First-principles data

r2SCAN on HSE06 geometries run on alpha-quartz SiO2 (P3221), Ga on Si's site, charge +1, spin 1, about C1 symmetry, nucleus: O with 2 Si at 1.60 to 1.64 Å, 2.48 Å from the atom with the most spin (remark: HSE06, which gave the structure, may spread the hole too far) finished: nuclear quadrupole coupling constant of ¹⁷O = -4.03 MHz, spin-up minus spin-down electron count in the atom's Voronoi cell = 0.127 electrons